Q: What does DFT (r2SCAN) give for V2SiO4 in Fd-3m?
A: The bulk modulus K is 207 GPa.

Q: What does DFT (r2SCAN) give for CaMgCu2As2 in P21/m?
A: The formation enthalpy is -0.7 eV atom⁻¹.

Task: estimate the DFT (r2SCAN) result for the (230) surface of CuAl2PN4 in Pc (remark: may be polar).
Answer: surface formation energy 2.1 J/m²

Task: estimate the DFT (r2SCAN) result for CaNb$_2$S$_6$ in No. 2.
Answer: net magnetization 0.0 Bohr magnetons per atom